Calculated properties

Crystal, Space group, Functional, Remark, Highest optical phonon frequency at Γ [1/cm]
Au2Sn3, R-3c, PET-OMat-S (machine-learned potential), without LO-TO splitting, 156
LaFe2Si, R3m, PET-OMat-S (machine-learned potential), without LO-TO splitting, 360
LaCu2InGe, P4/nmm, PBEsol, without LO-TO splitting, 238
intermetallic Mn3Fe5, "R-3m, rhombohedral", PET-OMat-S (machine-learned potential), not the ground state; without LO-TO splitting, 241
intermetallic ZrAu2Al, "P6_3/mmc, hexagonal", PBEsol, without LO-TO splitting, 289
Ga2Al3P4As, "Imm2, orthorhombic", PBEsol, without LO-TO splitting, 456
intermetallic Y4HfRh5, "P4/mmm, tetragonal", MACE-MPA-0 (machine-learned potential), without LO-TO splitting, 170
CsMnBiCl6, P312, PBEsol, without LO-TO splitting, 250
Pb2Cd2S3Te, Cm, PET-MAD-S 1.6 (machine-learned potential), without LO-TO splitting, 234
Cr3C2, R-3c, r²SCAN, without LO-TO splitting, 706
intermetallic RuCoNi2, "R-3m, rhombohedral", PBEsol, without LO-TO splitting, 274
intermetallic SrLa5In6, "Immm, orthorhombic", MACE-MPA-0 (machine-learned potential), without LO-TO splitting, 125
cadmium mercury oxide (Cd2HgO3), "Imm2, orthorhombic", PBEsol, without LO-TO splitting, 447
iridium nickel germanide (Ir2NiGe4), "C2/m, monoclinic", PBEsol, without LO-TO splitting, 285
Zr4Sb2AsP, "P-3m1, trigonal", PET-MAD-S 1.6 (machine-learned potential), without LO-TO splitting, 374
K5AuP2, R-3m, PBEsol, without LO-TO splitting, 309